Simulation summary

LAK on r2SCAN geometries run on amorphous InGaZnO4 quenched at 270 K/ps, Ga atom (bonded to 4 O; 1.55 Å from the defect) at an O vacancy (charge +2; the missing O was bonded to 1 In and 2 Ga; nearest metals Ga at 1.6 Å, Ga at 2.1 Å, In at 2.3 Å, In at 3.3 Å and Zn at 3.6 Å) (remark: such values missed their lab check; a learned potential made the glass; includes a lasting rearrangement of the glass) finished: ⁷¹Ga quadrupolar coupling constant C_Q = -14.4 MHz